Computed values

According to B1WC, ScAl₄Sb₅ [I4̄, no. 82] has a volume of 30 Å³ per atom.

At the r2SCAN level, InAl7N8 [P3m1] shows a volume of 11 Å³ per atom.

At the r2SCAN-L level, InYSn₂ [P4/mmm, no. 123] shows a volume of 26 Å³ per atom.

According to PET-OMat-S+D3(BJ) (machine-learned potential), CuCNSe [R3m, no. 160] has a volume of 19 Å³ per atom.